Calculated properties

When Zr$_{2}$Sc in I4/mmm, #139 is calculated with WC (remark: doubtful), the mean Fermi velocity is 2.364 10⁵ m/s.
We ran SCAN+rVV10 on In$_{2}$SeS in R3m, #160 and found that its hole mass (harmonic mean over directions) is 0.320 m_e.
We ran rVV10 on ScBrI2 in Cm (remark: without LO-TO splitting) and found that its highest zone-center phonon is 322 cm⁻¹.
When AlIn$_{3}$PSb$_{3}$ in R3m, #160 is calculated with MACE-MPA-0 (machine-learned potential), the bulk modulus is 46 GPa.